Calculated properties

Formula & System & Method & Average summed intrinsic atomic orbital charge of the outer-sphere waters [e] \\
\hline
[Fe(OH)2(H2O)4]⁺ in aqueous solution & octahedral, sextet & ωB97M-V/SMD//B3LYP-D4 with 12 explicit outer waters & 0.24 \\
[Co(OH)3(H2O)3] in water & octahedral, singlet & ωB97M-V/SMD//B3LYP-D4 with 12 explicit outer waters & -0.14 \\
aqueous C3H6NO2⁻ & singlet; ligand, in any protonation state: L-alaninate & ωB97M-V/SMD//B3LYP-D4 with 12 explicit outer waters & -0.45 \\
[Ti(H2O)6]³⁺(aq) & octahedral, doublet & ωB97M-V/SMD//B3LYP-D4 with 12 explicit outer waters & 0.96 \\
monoanion [Ag(OH)2]⁻ in water solution & linear, singlet & ωB97M-V/SMD//B3LYP-D4 with 12 explicit outer waters & -0.43 \\
aqueous C4H15N3²⁺ & singlet, protonated at amine N ×2; ligand, in any protonation state: diethylenetriamine & ωB97M-V/SMD//B3LYP-D4 with 12 explicit outer waters & 0.19 \\
aqueous [OsO4(OH)2]²⁻ & octahedral, singlet & ωB97M-V/SMD//B3LYP-D4 with 12 explicit outer waters & -0.59 \\
[Co(OH)4]²⁻ dianion in the aqueous phase & tetrahedral, quartet & ωB97M-V/SMD//B3LYP-D4 with 12 explicit outer waters & -0.84 \\
aqueous species Pt(H2O)4²⁺ & square planar, singlet & ωB97M-V/SMD//B3LYP-D4 with 12 explicit outer waters & 0.75 \\
C6H6O7²⁻ in water & singlet, closed by a hydrogen bond from an acidic OH to another of its oxygens, protonated at alcohol O and carboxyl O; ligand, in any protonation state: citrate & ωB97M-V/SMD//B3LYP-D4 with 12 explicit outer waters & -0.60 \\
aqueous [ReO4]⁻ & tetrahedral, singlet & ωB97M-V/SMD//B3LYP-D4 with 12 explicit outer waters & -0.21 \\
water-solvated H3NSO3 & singlet, protonated at amide N; ligand, in any protonation state: sulfamate & ωB97M-V/SMD//B3LYP-D4 with 12 explicit outer waters & 0.10 \\
C6H7O7⁻ in water & singlet, protonated at alcohol O and carboxyl O ×2; ligand, in any protonation state: citrate & ωB97M-V/SMD//B3LYP-D4 with 12 explicit outer waters & -0.15 \\
[Pd(OH)(H2O)3]⁺ in aqueous solution & square planar, singlet & ωB97M-V/SMD//B3LYP-D4 with 12 explicit outer waters & 0.33 \\
C5H10NO2S⁻ in water & singlet; ligand, in any protonation state: L-methioninate & ωB97M-V/SMD//B3LYP-D4 with 12 explicit outer waters & -0.48 \\
[Cu(OH)3(H2O)] in water & square planar, singlet & ωB97M-V/SMD//B3LYP-D4 with 12 explicit outer waters & 0.00 \\
aqueous species La(OH)(H2O)7²⁺ & dodecahedral, singlet & ωB97M-V/SMD//B3LYP-D4 with 12 explicit outer waters & 0.32 \\
C3H3N2⁻ in water & singlet; ligand, in any protonation state: pyrazole & ωB97M-V/SMD//B3LYP-D4 with 12 explicit outer waters & -0.35 \\
water-solvated C6H6O3 & singlet, protonated at phenolic O; ligand, in any protonation state: maltolate & ωB97M-V/SMD//B3LYP-D4 with 12 explicit outer waters & -0.09 \\
C4H5O5⁻ in water & singlet, closed by a hydrogen bond from an acidic OH to another of its oxygens, protonated at alcohol O and carboxyl O; ligand, in any protonation state: L-malate & ωB97M-V/SMD//B3LYP-D4 with 12 explicit outer waters & -0.36 \\
monoanion [NbO(OH)4(H2O)]⁻ in water solution & octahedral, singlet & ωB97M-V/SMD//B3LYP-D4 with 12 explicit outer waters & -0.29 \\
monoanion [AsO2(OH)2]⁻ in water solution & tetrahedral, singlet & ωB97M-V/SMD//B3LYP-D4 with 12 explicit outer waters & -0.29 \\
aqueous C5H8NO4⁻ & singlet, protonated at amine N; ligand, in any protonation state: L-glutamate & ωB97M-V/SMD//B3LYP-D4 with 12 explicit outer waters & -0.42 \\
aqueous species V(OH)(H2O)5²⁺ & octahedral, triplet & ωB97M-V/SMD//B3LYP-D4 with 12 explicit outer waters & 0.67 \\